Simulation summary

(111)-oriented germanium in which every top surface atom carries one F atom, etch step H(g) → H (on the site's neighbour Ge), with the surface's Ge-Ge parted (the first reaction of H• near the Ge-Ge back bond of (*Ge)3GeF), 1.25 nm² supercell / r2SCAN+rVV10 (remark: a state is metallic, and so sensitive to the k-mesh; a structure isn't fully relaxed) / zero-point energy correction to the reaction energy relative to the separated reactants 0.18 eV
amorphous-phase Al₃O₃N, reaction Al-O + H2 → Al-H + H-O of one molecule with one Al-O bond, cleavage of one typical 1.79 Å bond between the attacked Al (bonded to 2 O, 2 N) and O (bonded to 3 Al, at 119° and 139° to the cleaved bond) / r2SCAN+rVV10 (remark: a learned potential made the glass; other bonds change too; the attacked bond doesn't fully break) / zero-point energy correction to the reaction energy (relative to the free gas and the empty glass) 0.28 eV
hydroxylated In₂O₃(111) (bixbyite) with 3.4 μ-OH per nm², reaction O-H* + SiCl4 → O-SiCl3* + HCl (first ligand exchange), 1.78 nm² surface cell / r2SCAN+rVV10 / ΔZPE (separated reactants → separated products) -0.10 eV
amorphous SiO₂ with 4.1 OH/nm², reaction O-H* + O-Ta(NMe2)4* → (O)2Ta(NMe2)3* + HNMe2 (later ligand exchange; following O-H* + Ta(NMe2)5 → O-Ta(NMe2)4* + HNMe2; the grafted Ta is bonded to one O of the surface), surface cell area 1.45 nm² / r2SCAN+rVV10 (remark: one patch of a glass that a learned potential made) / ZPE contribution to the reaction energy, taken to the separated products -0.01 eV
clean Ga-adatom GaN(0001̄)-(2×2) surface, reaction PH3(g) → PH2* + H* (dissociative adsorption; PH2 goes to the Ga adatom and H to the N rest atom) at an adatom and the nearest rest atom (bare Ga and bare N), surface cell area 1.05 nm² / r2SCAN+rVV10 / ZPE correction to the reaction energy, separated reactants → product 0.15 eV
clean AlN(101̄0) surface, reaction H2O(g) → OH* + H* (dissociative adsorption; OH goes to the Al atom and H to the N atom) at two top atoms that face each other across a trough (bare Al and bare N), surface cell area 1.23 nm² / r2SCAN+rVV10 / ZPE correction to the reaction energy, separated reactants → product 0.08 eV
otherwise H-saturated Si(001)(2×1) containing rebonded SB steps, reaction B2H6(g) → BH3* + BH3(g) (dissociative adsorption) at two neighbouring rebonded atoms at a step's foot (bare Si and bare Si), surface cell area 4.73 nm² / r2SCAN+rVV10 (remark: other bonds change too) / ΔZPE of reaction (separated reactants → separated products) -0.21 eV
H-terminated Si₀.₅Ge₀.₅(100)-(2×1) with one H per dimer atom, etch step (*Ge)2GeH2 → the surface without it + GeH2(g) (GeH2 leaving; once the site has reacted with 1 H2), 1.22 nm² supercell / r2SCAN+rVV10 (remark: one random arrangement of the alloy) / ΔZPE (separated products minus reactants) -0.17 eV